β-sodium bisulfate by DFT-r2SCAN => effective mass of electrons along the crystallographic b axis 0.53 mₑ, conduction-band effective mass at 21° from [10−1] 0.56 mₑ, conduction-band effective mass at 13° from [101] 0.58 mₑ
HgCd2O2Cl2 (space group C2/m) by DFT-r2SCAN => volume per atom 19.8 A^3/atom
Pt2ScSrZn (space group #119) by DFT-r2SCAN => reflectance at a wavelength of 450 nm 42 %, reflectance at a wavelength of 550 nm 40 %, reflectance at a wavelength of 633 nm 46 %, reflectance at a wavelength of 650 nm 48 %
La2IrZn (space group Amm2) by DFT-r2SCAN => DOS at the Fermi level (SOC included) 0.75 per eV per atom, cohesive energy Ec including the spin-orbit interaction 4.45 eV/atom